First-principles data

Calculations on a random distribution of Ti on the Zr sublattice of ZrN in Fm-3m (12.0 defects per 100 lattice sites, i.e. 24% of the Zr sublattice) with PBEsol yield a minimum Ti–Ti nearest-neighbor distance of 3.02 Å, a d_min(Ti–Zr) of 3.06 Å, a d_min(Ti–N) of 2.10 Å, a minimum Zr–Zr nearest-neighbor distance of 3.09 Å, a d_min(Zr–N) of 2.17 Å and a minimum N–N nearest-neighbor distance of 2.99 Å.